Simulation summary

Compound  Space group  System  Method  Remark  Result
atomic O on CO-precovered Mo(110) (7.1 CO/nm²)  -  1.12 nm² cell  rev-vdW-DF2  -  Bader net charge Q_ads -1.04 e; ΔΦ (after minus before adsorption) -0.13 eV; upper end of the adsorbate's harmonic vibrational spectrum 506 cm-1
ZnInGaO4  No. 160  phosphorus-on-gallium substitution (PGa), ordered model, charge +2, no free-carrier scattering, 1e20 defects/cm³  PBEsol (partly with r2SCAN force constants) + T-matrix and Boltzmann transport  the same calculation in r2SCAN missed its lab check on dopants that give free carriers; the defect's scattering is probably a little low; the real, disordered material conducts heat much less well  in-plane (⊥ c) lattice thermal conductivity at 300 K 21.7 W/m-K; lattice thermal conductivity along the c axis at 300 K 17.1 W/m-K
bare Ru(0001)  -  inhibitor layer of dichlorodimethylsilane (bound by SiMe2Cl2 → SiC2H5Cl2* + ½ H2), 1.57 nm² cell  optB88-vdW//r2SCAN+rVV10  r2SCAN+rVV10 missed its lab check on layers' densities and losses; a denser layer of further products may form; a molecule has in effect broken  θ_sat, until sites run out or further molecules gain over 0.6 eV less than the first 2.5 molecules per nm²
one Au atom on free-standing monolayer 1H-MoS2 with two neighbouring S vacancies in the upper face  -  -  r2SCAN+rVV10  this method missed its lab check  binding energy at the most stable site, relative to the free atom (positive = bound) 3.35 eV; transition-state energy relative to the isolated atom, for passage through the sheet 1.72 eV; energy change on moving one Au atom from the bulk to its most stable site 0.47 eV; formation energy of the pass-through transition state, referenced to bulk Au 5.54 eV; energy at the most stable site relative to an adatom on the pristine sheet -2.31 eV; energy difference between the penetration transition state and an adatom on the pristine sheet, positive if the transition state is higher 2.76 eV
interstitial F in amorphous In-Ga-Zn oxide (In:Ga:Zn = 5:1:6)  -  at a site where it rests at charge -1 as a fluoride ion, with F bonded to Zn at 2.07 Å, Zn at 2.11 Å, In at 2.20 Å, Fermi level at the conduction band minimum, against ½F2  DD-PBE0  a learned potential made the glass; not checked against measurements; one site in one model  formation energy in charge state -1 -3.50 eV
gaseous SiCl3(OiPr)  -  name: trichloro(isopropoxy)silane  ωB97X-D3(BJ)  -  widest angle at silicon between Si–Cl and Si–O bonds 111 degrees
a-Si3N4 with an areal density of 4.3 per nm² for NH2 and 4.3 per nm² for NH  -  Mo(CO)6 adsorbed on a full inhibitor layer of benzotriazole (bound by benzotriazole + NH2* → C6H4N3* + NH3; 3.4 per nm²), less one molecule per cell,, 1.16 nm² cell  transition-state theory on r2SCAN+rVV10  not checked against measurements; one patch of a glass that a learned potential made; the slab has a lower form; with estimated vibrations  Arrhenius Ea for molecular desorption at 250 °C 0.58 eV; log10 of the pre-exponential for desorption of the adsorbed molecule without reaction, in s⁻¹, at 250 °C 16.4; log10 of the first-order rate constant for molecular desorption in s⁻¹ at 150 °C 9.5; log10 of the first-order rate constant for molecular desorption in s⁻¹ at 250 °C 10.8; log10 of the first-order rate constant for molecular desorption in s⁻¹ at 350 °C 11.7
Ge(100)-p(2×2) with tilted dimers and no adsorbates  -  reaction MoO2Cl2 → MoO2Cl* + Cl* (dissociative adsorption), 1.28 nm² cell  rev-vdW-DF2//r2SCAN+rVV10  not checked against measurements  adsorption energy before reaction (negative if bound) -1.22 eV; reaction energy ΔE, separated reactants → product -1.56 eV; reaction energy ΔE, separated reactants → product, at the most favorable site found -1.67 eV
the gas-phase dissociative electron attachment e⁻ + TeF5 → TeF4⁻ + F  -  -  B2GP-PLYP-D3(BJ)//ωB97X-D3(BJ)  not checked against measurements  thermochemical reaction threshold ΔE(0 K) -0.47 eV
N-doped 3C-SiC (F-43m) with 6.25% of the Si sites substituted (3.0×10²¹ cm⁻³)  -  periodic array of neutral dopants, at the undoped r2SCAN lattice, site symmetry 3m, no spin-orbit coupling  TASK on r2SCAN geometries  not checked against measurements  total spin moment per impurity 1 Bohr magnetons; local magnetization on N 0.24 Bohr magnetons; mag. moment on the atoms bonded to N 0.29 Bohr magnetons
GeCl4/W(110), clean surface  -  coverage 0.88 per nm², reacted: split into GeCl (on W) and 3 × Cl (on W), 3 Ge-Cl bonds opened  rev-vdW-DF2  -  shortest adsorbate–surface Ge–W distance 2.50 angstrom
substitutional Ge on the S site in freestanding 2H-WS2 monolayer  -  -  dielectric-dependent range-separated hybrid r2SCAN  -  lowest-energy charge state for a mid-gap Fermi level 0.00 e; highest stable charge state 1 e; q_min (stable charge states) -2 e